Simulation summary

In₃GaPSb₃ in Amm2 by rSCAN (remark: doubtful: it includes the strain energy of another functional's geometry) => formation energy -0.25 eV/atom